Calculated properties

ScIn2AlO6 in #187; MACE-MPA-0+D3(BJ) (machine-learned potential); stiffness matrix element C44 82.10 GPa; Poisson's ratio (Voigt–Reuss–Hill average) 0.316; longitudinal sound speed in the polycrystalline material 6.865 km s⁻¹; polycrystalline shear wave velocity 3.564 km s⁻¹; Debye temperature from elastic constants 518.0 K
NaSnSb in #186; PET-MAD-S 1.6 (machine-learned potential); stiffness matrix element C44 14.40 GPa; Poisson's ratio (Voigt–Reuss–Hill average) 0.272; longitudinal sound speed in the polycrystalline material 3.180 km s⁻¹; polycrystalline shear wave velocity 1.781 km s⁻¹; Debye temperature from elastic constants 187.3 K
YTiZr2 in #156; MACE-MPA-0 (machine-learned potential); stiffness matrix element C44 26.84 GPa
Ti2Co3Ag in R-3m; EAM (force field); stiffness matrix element C44 45.02 GPa; Poisson's ratio (Voigt–Reuss–Hill average) 0.344; longitudinal sound speed in the polycrystalline material 5.417 km s⁻¹; polycrystalline shear wave velocity 2.645 km s⁻¹; Debye temperature from elastic constants 363.1 K